According to HSE06 hybrid DFT, an O vacancy with 2 N in place of 2 O beside it near the interface of amorphous HfO2 on amorphous SiO2 (1.2 Å into the amorphous HfO2 from interface 1) (remark: one site in one model) has a net spin polarization N↑ − N↓ in charge state +1 of 1 Bohr magnetons and a highest Hirshfeld atomic spin density, on N, q = +1 of 0.79 Bohr magnetons.
At the rev-vdW-DF2 level, an ordered monolayer of the alcohol C12H26O (R-OH → RO* + ½ H2, R = dodecyl) on clean Co(0001) single-crystal surface (molecules packed at 4.76 per nm², 1 to a cell) (remark: this kind of calculation missed its lab check) shows a monolayer thickness (top atom of the uncoated surface to top atom of the molecules, excluding H) of 13.8 Å.
According to HSE06 on r2SCAN geometries, an O atom (bonded to 1 In and 2 Ga; 3.43 Å from the defect) at an O vacancy holding one H (charge -1; as H on metal; the missing O was bonded to 1 In and 2 Ga; nearest metals Ga at 1.6 Å, Ga at 2.0 Å, In at 2.2 Å, Ga at 3.3 Å and Ga at 3.3 Å) in amorphous ternary oxide containing indium and gallium in a mole ratio of 1 to 5 (remark: such values missed their lab check; a learned potential made the glass; metals trap two of the electrons, and in HSE06 such forms are almost never as stable as charge +1) has a nuclear quadrupole coupling constant C_Q of ¹⁷O of 3.51 MHz.
At the r2SCAN meta-GGA level, a free-standing wire, 0.6 nm across and running along [010], of Cu₃Al in Pmmn, #59 (repeat unit Al₃Cu₉ (12 atoms), axes chosen so that a is shorter than b) (remark: this method missed its lab check on elements' work functions; partly reconstructed from the ideal cut) shows an electron work function of 4.29 eV.
At the r2SCAN+rVV10 level, HfO₂:(Sc,Mo) in the polar Pca2₁ phase, on 12.5% and 6.25% of cation sites respectively (at zero stress, single quasirandom Hf₂₆Sc₄Mo₂O₆₄ supercell without domain walls, tensor axes: 1 long axis, 3 along P (P = 0 in fluorite)) (remark: not checked against measurements) shows an e33 piezoelectric coefficient of -1.62 C/m2, an e31 piezoelectric coefficient of -2.26 C/m2, an e32 piezoelectric coefficient of -1.72 C/m2, an e15 piezoelectric coefficient of -0.41 C/m2 and an e24 piezoelectric coefficient of 0.61 C/m2.
According to r2SCAN ΔSCF, S replacing C adjacent to the C vacancy in 4H-SiC (4H polytype, charge 0, on the C site with 4 Si at 1.88 to 1.90 Å, atom: S with 4 Si at 2.15 to 2.45 Å, part of the defect) (remark: such values missed their lab check, which had only other elements) has a S 2p core-level shift with respect to S_C in the +2 charge state of -1.47 eV, a S 2p BE shift due to initial-state effects, relative to the S-on-C defect at q = +2 of -1.41 eV and a S 2p XPS shift due to final-state effects (referenced to sulfur substituting for carbon in the +2 charge state) of -0.06 eV.
According to r2SCAN meta-GGA, Sc on Hf's site next to Y on Hf's site in HfZrO4 in Pc (an ordered alloy, in its lowest form at each charge) (remark: the pair may not be bound; not checked against measurements) has a relaxation volume in charge state -2 with the Fermi level at the valence band maximum of 8.7 Å³, a relaxation volume in charge state -2 with the Fermi level at the conduction band minimum of 4.6 Å³, a strain derivative of the defect formation energy, dE_f/dε, for biaxial tension in the (001) plane, q = -2, EF at the VBM of -131 meV/% and a strain coefficient of the formation energy for uniaxial stress along [100], tension positive, charge state q = -2, EF = VBM of 9 meV/%.
At the rev-vdW-DF2 level, the overall reaction 4 TiF₄(g) + 6 SiH₂I₂(g) → TiSi₂(s) + 3 TiI₄(g) + 4 SiF₄(g) + 6 H₂(g) (remark: this method missed its lab check, putting depositions too far uphill) shows an electronic contribution to the reaction energy of -5.33 eV, a reaction Gibbs energy at 200 °C with all gaseous species at partial pressures of 1 bar of -5.97 eV, a reaction Gibbs energy at 300 °C with all gaseous species at partial pressures of 1 bar of -6.08 eV and a reaction Gibbs energy at 400 °C with all gaseous species at partial pressures of 1 bar of -6.22 eV.